Simulation summary

SevenNet-0 (machine-learned potential) gives tetragonal HfAgGa2 (P4/mmm) (biaxially strained by -1.5% in the (001) plane) an energy relative to the unstrained cell of 2.520 meV/atom and a mean in-plane stress, positive in tension of -1.554 GPa. PET-OMAD-S (machine-learned potential) predicts that monoclinic NbWAsP3 (Cm) (biaxially strained by +1.2% in the (001) plane) has an energy relative to the unstrained cell of 3.853 meV/atom and a mean in-plane stress, positive in tension of 3.302 GPa. DFT (PBEsol) predicts that Ba2SnTiO6 (P4/mmm) (+3% biaxial strain in the (110) plane, other dimensions held) has an energy relative to the unstrained cell of 25.58 meV/atom and a mean in-plane stress, positive in tension of 9.739 GPa. PET-OMat-S (machine-learned potential) predicts that monoclinic Ti2ZrMoC4 (C2/m) (biaxially strained by +0.75% in the (001) plane) has an energy relative to the unstrained cell of 2.021 meV/atom and a mean in-plane stress, positive in tension of 3.954 GPa. DFT (PBEsol) gives orthorhombic Hf4C3N (Cmmm) (uniaxial [100] strain of +3%, laterally clamped) (remark: doubtful) an energy relative to the unstrained cell of 16.89 meV/atom. DFT (PBE) predicts that ZnSiN2 (R3m) (-2.4% biaxial strain in the (0001) plane) has an energy relative to the unstrained cell of 16.37 meV/atom and a mean in-plane stress, positive in tension of -9.989 GPa. Stillinger-Weber (force field) predicts that rhombohedral CdZnSeTe (R3m) (biaxially strained by +2.4% in the (10-10) plane) has an energy relative to the unstrained cell of 9.080 meV/atom and a mean in-plane stress, positive in tension of 2.135 GPa. DFT (PBE) predicts that monoclinic Ga5AlAs6 (Cm) (biaxially strained by +0.75% in the (001) plane) has an energy relative to the unstrained cell of 1.169 meV/atom and a mean in-plane stress, positive in tension of 1.064 GPa. SevenNet-l3i5 (machine-learned potential) predicts that tetragonal Ba2InNbO6 (P4/mmm) (biaxially strained by +3% in the (001) plane) has an energy relative to the unstrained cell of 22.01 meV/atom and a mean in-plane stress, positive in tension of 7.463 GPa. SevenNet-l3i5 (machine-learned potential) predicts that orthorhombic FeCoPtNi (Pmmm) (biaxially strained by +0.75% in the (001) plane) has an energy relative to the unstrained cell of 1.250 meV/atom and a mean in-plane stress, positive in tension of 2.134 GPa. DFT (PBEsol) predicts that CdZn5O6 (Cm) (+1.6% uniaxial strain along [001], other dimensions held) has an energy relative to the unstrained cell of 1.595 meV/atom and a uniaxial stress, positive in tension of 2.869 GPa. Stillinger-Weber (force field) predicts that hexagonal GaN (biaxially strained by +1.5% in the (0001) plane) has an energy relative to the unstrained cell of 6.544 meV/atom and a mean in-plane stress, positive in tension of 6.001 GPa.